First-principles data

formula & space group & system & method & result & lab value \\
\hline
RbLuOS & #160 & (11-20) surface plane, thickness t = 3.7 Å & DFT-r2SCAN & IP 5.03 eV & - \\
TiW & #11 & (001) surface plane, thickness t = 10.3 Å & EAM (force field) & surface energy per unit area 1.61 J m⁻² & - \\
VTaC2 & #123 & - & DFT-PBE & c33 666.5 GPa; c44 175.9 GPa; Poisson's ratio (Hill) 0.225 & - \\
alpha-GeSe & Pnma & - & DFT (LDA) & E_form -0.20 eV per atom & formation enthalpy -50.3 kJ/mol (298.15 K) \\